DFT results

HfO$_{2}$/SiO$_{2}$ (IL)/Si(110), Si atom (bonded to 4 O at 1.58 to 1.68 Å; 2.8 Å from the defect's centre; 1.5 Å into the amorphous SiO2 from the SiO2/HfO2 interface nearest the channel's upper face) at an O vacancy (charge +2; 0.6 Å into the amorphous SiO2 from the SiO2/HfO2 interface nearest the channel's upper face) in a stack; HSE06 ΔSCF (remark: atoms' shifts narrowly missed their lab check; one small model of the interface; includes a wider rearrangement of the stack; the frozen core made Si's shifts 12% too large in test molecules); core-level Si 2p binding-energy shift (relative to the same atom without the defect): 1.16 eV
rhombohedral lanthanum aluminate (R$\bar{3}$c), silicon substituting for aluminum next to hafnium substituting for aluminum, charge +2, atom: Si with 6 O at 1.78 to 1.82 Å, part of the defect; PBEsol ΔSCF on r2SCAN geometries (remark: such values missed their lab check; the frozen core may make Si's shifts 10 to 20% too large); core-level Si 2p binding-energy shift (relative to Si on Al's site at charge +1): 0.07 eV
Hf$_{0.5}$Zr$_{0.5}$O$_{2}$/SiO$_{2}$ (IL)/Si(001), Si atom (bonded to 3 Si at 2.39 to 2.44 Å; 0.0 Å from the defect's centre; 0.2 Å into the Si from the Si/SiO2 interface at the channel's upper face) at a Si dangling bond (backed by three Si) (charge -1; 0.2 Å into the Si from the Si/SiO2 interface at the channel's upper face) in a stack; PBEsol ΔSCF on HSE06 geometries (remark: atoms' shifts narrowly missed their lab check; one small model of the interface; the frozen core made Si's shifts 12% too large in test molecules); core-level Si 2p binding-energy shift (relative to the mean line inside the Si without the defect): -1.05 eV; initial-state part of the Si 2p shift (relative to the mean line inside the Si without the defect): -1.00 eV; final-state (screening) part of the Si 2p shift (relative to the mean line inside the Si without the defect): -0.05 eV
4H-silicon carbide, selenium substituting for carbon, 4H polytype, charge +2, on the C site with 4 Si at 1.89 Å, atom: Si with 3 C at 1.83 Å and 1 Se at 2.26 Å, 2.3 Å from the defect; PBEsol ΔSCF on r2SCAN geometries (remark: such values missed their lab check; the frozen core may make Si's shifts 10 to 20% too large); core-level Si 2p binding-energy shift (relative to the same site in the perfect crystal): 1.27 eV; core-level Si 2p binding-energy shift (relative to the mean over Si's sites in the perfect crystal): 1.25 eV
SiO$_{2}$ (amorphous) on Ga$_{2}$O$_{3}$($\bar{2}$01) (β phase), Si atom (bonded to 4 O at 1.61 to 1.73 Å; 2.9 Å from the defect's centre; 0.3 Å into the amorphous SiO2 from the interface) at an O vacancy (charge +2; 1.3 Å into the amorphous SiO2 from the interface) in a stack; r2SCAN ΔSCF on HSE06 geometries (remark: atoms' shifts narrowly missed their lab check; one small model of the interface; includes a wider rearrangement of the stack; atoms move off their sites; the frozen core made Si's shifts 12% too large in test molecules); core-level Si 2p binding-energy shift (relative to the mean line inside the amorphous SiO2 without the defect): 0.88 eV
monoclinic HfO2(001) on amorphous SiO2, Si atom (bonded to 3 O at 1.62 to 1.68 Å and 1 Si at 2.60 Å; 1.4 Å from the defect's centre; 3.2 Å into the amorphous SiO2 from the interface) at an O vacancy (charge 0; 3.4 Å into the amorphous SiO2 from the interface) in a stack; r2SCAN ΔSCF on HSE06 geometries (remark: atoms' shifts narrowly missed their lab check; one small model of the interface; the frozen core made Si's shifts 12% too large in test molecules); core-level Si 2p binding-energy shift (relative to the mean line inside the amorphous SiO2 without the defect): -0.44 eV
SiO$_{2}$-on-silicon system with (001) substrate orientation, Si atom (bonded to 1 O at 1.63 Å, 1 F at 1.77 Å and 2 Si at 2.32 Å; bonded to the added F; 1.1 Å into the Si from the interface) at a regular Si-Si bond with added F (charge +1; 0.2 Å into the amorphous SiO2 from the interface) in a stack; PBEsol ΔSCF on HSE06 geometries (remark: atoms' shifts narrowly missed their lab check; one small model of the interface; the frozen core made Si's shifts 12% too large in test molecules); core-level Si 2p binding-energy shift (relative to the mean line inside the Si without the defect): 2.56 eV; initial-state part of the Si 2p shift (relative to the mean line inside the Si without the defect): 2.12 eV; final-state (screening) part of the Si 2p shift (relative to the mean line inside the Si without the defect): 0.44 eV
amorphous SiO2 on amorphous InGaZnO4 (model 2), Si atom (bonded to 4 O at 1.59 to 1.68 Å; 2.8 Å from the defect's centre; 3.6 Å into the amorphous SiO2 from the interface) at an O vacancy (charge +2; 2.9 Å into the amorphous SiO2 from the interface) in a stack; r2SCAN ΔSCF on HSE06 geometries (remark: atoms' shifts narrowly missed their lab check; one small model of the interface; includes a wider rearrangement of the stack; atoms move off their sites; the frozen core made Si's shifts 12% too large in test molecules); core-level Si 2p binding-energy shift (relative to the same atom without the defect): 0.60 eV
HfO$_{2}$-on-silicon system with (001) substrate orientation, Si atom (bonded to 1 O at 1.67 Å and 2 Si at 2.38 Å; 2.1 Å from the defect's centre; 1.9 Å into the Si from the interface) at a Si vacancy (charge 0; 0.4 Å into the Si from the interface) in a stack; r2SCAN ΔSCF on HSE06 geometries (remark: atoms' shifts narrowly missed their lab check; one small model of the interface; the frozen core made Si's shifts 12% too large in test molecules); core-level Si 2p binding-energy shift (relative to the mean line inside the Si without the defect): 1.18 eV
SiO$_{2}$ on Si$_{0.75}$Ge$_{0.25}$(110) biaxially strained to the Si lattice constant, Si atom (bonded to 3 O at 1.62 to 1.64 Å and 1 Si at 2.41 Å; 1.2 Å from the defect's centre; 4.0 Å into the amorphous SiO2 from the interface) at an O vacancy (charge 0; 3.4 Å into the amorphous SiO2 from the interface) in a stack; PBEsol ΔSCF on HSE06 geometries (remark: atoms' shifts narrowly missed their lab check; one small model of the interface; the frozen core made Si's shifts 12% too large in test molecules; includes this model's interface dipole); core-level Si 2p binding-energy shift (relative to the mean line inside the Si0.75Ge0.25 without the defect): 3.06 eV; initial-state part of the Si 2p shift (relative to the mean line inside the Si0.75Ge0.25 without the defect): 1.24 eV; final-state (screening) part of the Si 2p shift (relative to the mean line inside the Si0.75Ge0.25 without the defect): 1.82 eV
SiO$_{2}$/4H-SiC (polar faces, model 4), Si atom (bonded to 4 C at 1.87 to 1.92 Å; 2.9 Å from the defect's centre; 3.2 Å into the 4H-SiC from the interface at the Si face (0001) of 4H-SiC) at a regular C-C bond with added O (charge 0; 0.5 Å into the 4H-SiC from the interface at the Si face (0001) of 4H-SiC) in a stack; r2SCAN ΔSCF on HSE06 geometries (remark: atoms' shifts narrowly missed their lab check; one small model of the interface; a bond of the stack has broken; the named bond stays whole, and another breaks; the frozen core made Si's shifts 12% too large in test molecules); core-level Si 2p binding-energy shift (relative to the mean line inside the 4H-SiC without the defect): 0.00 eV
amorphous SiO2 on monolayer MoS2, Si atom (bonded to 3 O at 1.63 to 1.65 Å and 1 Si at 2.43 Å; 1.4 Å from the defect's centre; 7.1 Å into the amorphous SiO2 from the interface) at an O vacancy (charge 0; 7.6 Å into the amorphous SiO2 from the interface) in a stack; r2SCAN ΔSCF on HSE06+D3(BJ) geometries (remark: atoms' shifts narrowly missed their lab check; one small model of the interface; the frozen core made Si's shifts 12% too large in test molecules); core-level Si 2p binding-energy shift (relative to the mean line inside the amorphous SiO2 without the defect): -0.71 eV
SiO$_{2}$/GaN (polar faces), Si atom (bonded to 3 O at 1.62 to 1.64 Å and 1 Si at 2.39 Å; 1.7 Å from the defect's centre; 4.3 Å into the amorphous SiO2 from the interface at the N face (000-1) of GaN) at an O vacancy (charge 0; 2.7 Å into the amorphous SiO2 from the interface at the N face (000-1) of GaN) in a stack; HSE06 ΔSCF (remark: atoms' shifts narrowly missed their lab check; one small model of the interface; the frozen core made Si's shifts 12% too large in test molecules); core-level Si 2p binding-energy shift (relative to the same atom without the defect): -0.60 eV
Si$_{3}$N$_{4}$-on-silicon system with (111) substrate orientation, Si atom (bonded to 4 N at 1.71 to 1.76 Å; 3.2 Å from the defect's centre; 4.7 Å into the amorphous Si3N4 from the interface) at an N vacancy (charge +1; 3.6 Å into the amorphous Si3N4 from the interface) in a stack; HSE06 ΔSCF (remark: atoms' shifts narrowly missed their lab check; one small model of the interface; atoms move off their sites; the frozen core made Si's shifts 12% too large in test molecules); core-level Si 2p binding-energy shift (relative to the same atom without the defect): 0.54 eV
SiO$_{2}$-covered Si$_{3}$N$_{4}$, Si atom (bonded to 2 O at 1.63 to 1.66 Å, 1 N at 1.72 Å and 1 Si at 2.30 Å; 1.4 Å from the defect's centre; 0.5 Å into the amorphous SiO2 from the interface) at an O vacancy (charge 0; 0.2 Å into the amorphous SiO2 from the interface) in a stack; r2SCAN ΔSCF on HSE06 geometries (remark: atoms' shifts narrowly missed their lab check; one small model of the interface; the frozen core made Si's shifts 12% too large in test molecules); core-level Si 2p binding-energy shift (relative to the same atom without the defect): -0.99 eV
HfO2/SiO2 on Si0.75Ge0.25(001) strained to Si, Si atom (bonded to 1 H at 1.48 Å, 2 Si at 2.32 to 2.33 Å and 1 Ge at 2.38 Å; bonded to the added H; 1.6 Å into the Si0.75Ge0.25 from the Si0.75Ge0.25/SiO2 interface at the channel's upper face) at a Si vacancy with added 2 H (charge 0; 2.5 Å into the Si0.75Ge0.25 from the Si0.75Ge0.25/SiO2 interface at the channel's upper face) in a stack; PBEsol ΔSCF on HSE06 geometries (remark: atoms' shifts narrowly missed their lab check; one small model of the interface; the alloy is an ordered stand-in; the frozen core made Si's shifts 12% too large in test molecules); core-level Si 2p binding-energy shift (relative to the mean line inside the Si0.75Ge0.25 without the defect): -0.19 eV; initial-state part of the Si 2p shift (relative to the mean line inside the Si0.75Ge0.25 without the defect): -0.43 eV; final-state (screening) part of the Si 2p shift (relative to the mean line inside the Si0.75Ge0.25 without the defect): 0.24 eV